1. stepped Ir(100) surface with a single Ni adatom at a close-packed step: PBEsol (remark: the same calculation in r2SCAN+rVV10 missed its lab check on barriers; functionals disagree on its spin) diffusion barrier for hops on the terrace above the step 0.908 eV, activation energy for adatom hopping along the foot of the step 0.835 eV, E$_{a}$ for step descent by hopping (initial state at the upper step edge) 1.185 eV, Schwoebel barrier for hopping over the step edge (descent saddle less terrace saddle) 0.243 eV, downhill exchange barrier at the step, from the upper edge 1.747 eV, Ehrlich–Schwoebel barrier for exchange (step-descent saddle energy minus terrace saddle energy) 0.806 eV